DFT results

## non-crystalline Al₂O₃ with 7.2 surface OH groups per square nanometer, reaction O-H* + BCl3 → O-BCl2* + HCl, A = 1.11 nm², P = 10 Pa
transition-state theory on HSE06-D3(BJ)//r²SCAN+rVV10 results
remark: r2SCAN+rVV10 missed its lab check on sticking probabilities; a lower path may exist; includes a surface proton's move; one patch of a glass that a learned potential made; other bonds change too; the saddle may be that of another motion; the slab has a lower form; with estimated vibrations
log10 of net reaction events per site per second at 150 °C, disregarding competing reactions: 4.3
log10 of net reaction events per site per second at 250 °C, disregarding competing reactions: 4.3
log10 of net reaction events per site per second at 350 °C, disregarding competing reactions: 4.3
log10 of net reaction events per site per second at 450 °C, disregarding competing reactions: 4.3

## non-crystalline SiO₂ with 4.1 surface OH groups per square nanometer, reaction O-H* + Ru(EtCp)(NC4H4) → O-Ru(EtCp)* + pyrrole (Ru(EtCp)(NC4H4) = (ethylcyclopentadienyl)(pyrrolyl)ruthenium), A = 1.45 nm², P = 10 Pa
transition-state theory on rev-vdW-DF2//r²SCAN+rVV10 results
remark: this method missed its lab check on sticking probabilities; a lower path may exist; an upper limit; one patch of a glass that a learned potential made; the slab has a lower form
log10 of net reaction events per site per second at 150 °C, disregarding competing reactions: -4.3
log10 of net reaction events per site per second at 250 °C, disregarding competing reactions: -1.5
log10 of net reaction events per site per second at 350 °C, disregarding competing reactions: -0.7
log10 of net reaction events per site per second at 450 °C, disregarding competing reactions: -0.2

## β-Si₃N₄(0001) with surface group densities of 6.0 nm⁻² (OH) and 6.0 nm⁻² (NH), reaction O-H* + Hf(OtBu)4 → O-Hf(OtBu)3* + tBuOH (Hf(OtBu)4 = tetrakis(tert-butoxo)hafnium), A = 1.50 nm², P = 10 Pa
transition-state theory on r²SCAN+rVV10 results
remark: this method missed its lab check on sticking probabilities; the slab has a lower form
log10 of net reaction events per site per second at 150 °C, disregarding competing reactions: 2.0
log10 of net reaction events per site per second at 250 °C, disregarding competing reactions: 0.3
log10 of net reaction events per site per second at 350 °C, disregarding competing reactions: -0.8
log10 of net reaction events per site per second at 450 °C, disregarding competing reactions: -1.6

## non-crystalline HfO₂ with 6.7 surface OH groups per square nanometer, reaction C6H9* + H* → BuCCH at a full inhibitor layer of 1-hexyne (bound by BuCCH + OH* → C6H9* + H2O; 5.0 per nm²), 1.19 nm² surface unit cell
transition-state theory on rev-vdW-DF2//r²SCAN+rVV10 results
remark: r2SCAN+rVV10 missed its lab check on layers' densities and losses; one patch of a glass that a learned potential made; the loss may only thin the layer; the reference surface relaxed to a lower form
log10 of net reaction events per site per second at 150 °C, disregarding competing reactions: 7.6
log10 of net reaction events per site per second at 250 °C, disregarding competing reactions: 8.8
log10 of net reaction events per site per second at 350 °C, disregarding competing reactions: 9.5
log10 of net reaction events per site per second at 450 °C, disregarding competing reactions: 10.1